Simulation summary

- Ag2Cr2O7 (space group P-1): r2SCAN electron mass (at 18° from [11−1]) 3.7 m_e, electron mass (at 16° from [101]) 4.0 m_e, electron mass (at 15° from [1−1−1]) 7.1 m_e
- Ag2AlY2 (space group Immm): r2SCAN resistivity times mean free path along worst axis 16.7 ×10⁻¹⁶ Ω m², spin polarisation of current -7 %
- Bi2In8Rh (space group Cm): r2SCAN plasma frequency 4.20 eV, rms Fermi velocity 6.30 ×10⁵ m/s, resistivity times mean free path 19.3 ×10⁻¹⁶ Ω m², lowest plasma frequency 3.27 eV, highest plasma frequency 5.05 eV, resistivity times mean free path along best axis 14.7 ×10⁻¹⁶ Ω m²
- Br5CuK2Mg (space group Cmc2_1): r²SCAN+rVV10 distance to the next valence band 0.00 eV
- BrCl2I3In6 (space group C2/m): r²SCAN+rVV10 band centre from the valence band top (filled shells, Br 4p) -3.26 eV, electrons per atom (filled shells, Cl 3p) 5.4, band centre from the valence band top (filled shells, Cl 3p) -3.94 eV
- N4O9Ra3Si6 (space group P3): r2SCAN electron effective mass 0.38 m_e
- Au12MgPd3 (space group P4/mmm): r2SCAN volume 16.9 Å³/atom
- Cl8CsFe2Zn (space group C2/m): r²SCAN+U+rVV10 electrons per atom (filled shells, Cl 3p) 5.6, band centre from the Fermi level (filled shells, Cl 3p) -3.02 eV
- Ca2NiO4 (space group I4/mmm): r²SCAN+U quadrupole coupling size (Ni) 5.83 MHz, highest NQR line (Ni) 2.91 MHz
- Br6CdPbRb2 (space group Fm-3m): r²SCAN+rVV10 electron effective mass 0.28 m_e
- O8P2PbTh (space group P-1): HSE06 calculated least direct gap 6.20 eV, calculated band gap with spin-orbit coupling 5.64 eV, calculated least direct gap with spin-orbit coupling 5.69 eV
- C4ZnZr6 (space group Cmcm): r2SCAN interband ε2 (0.5 eV) 53, interband ε2 (0.75 eV) 35, interband ε2 (1 eV) 24, interband ε2 (1.25 eV) 18, interband ε2 (1.5 eV) 15, interband ε2 (2 eV) 14
- InIr4Ti5 (space group P4/mmm): r2SCAN reflectance (450 nm) 55 %, reflectance (550 nm) 56 %, reflectance (633 nm) 52 %, reflectance (650 nm) 52 %
- ErPd2Si (space group Pnma): r2SCAN interband ε2 (0.5 eV) 47, interband ε2 (0.75 eV) 35, interband ε2 (1 eV) 27, interband ε2 (1.25 eV) 27, interband ε2 (1.5 eV) 27, interband ε2 (2 eV) 23
- Ga2MgN4Sn (space group I-42m): r2SCAN electron effective mass 0.17 m_e
- Cu10Al3 (space group P63/m): r2SCAN formation energy -0.19 eV/atom
- As2Br2Hg3 (space group P-1): r²SCAN+rVV10 electron effective mass 0.36 m_e
- MgN4ScZr2 (space group Imma): r2SCAN field gradient Vzz (Mg) 0.03 ×10²¹ V/m², field gradient Vzz (Sc) 0.29 ×10²¹ V/m², field gradient's asymmetry (Sc) 0.13, quadrupole coupling size (Sc) 1.57 MHz, highest NQR line (Sc) 0.335 MHz
- AlCoMnO4 (space group P4_122): r²SCAN+U nearest neighbours (Al–O) 1.87 Å, nearest neighbours (Mn–O) 1.94 Å, nearest neighbours (Co–O) 1.96 Å
- Ir4Mg3Zr (space group Im-3m): r2SCAN interband ε2 (3 eV) 14, interband ε2 (5 eV) 7.8
- IK2O6Y (space group Fm-3m): r2SCAN electrons per atom (filled shells, O 2p) 5.0, band centre from the valence band top (filled shells, O 2p) -2.12 eV
- Au3SnSr3 (space group C2/m): r2SCAN volume 28.6 Å³/atom
- In2Pt3Sr (space group P6/mmm): r2SCAN formation energy -0.76 eV/atom
- Cs3U3SnS8 (space group R-3m): r²SCAN+rVV10 mean Bader basin volume (Cs) 37.6 Å³, mean Bader basin volume (U) 20.6 Å³, mean Bader basin volume (Sn) 22.6 Å³, mean Bader basin volume (S) 32.2 Å³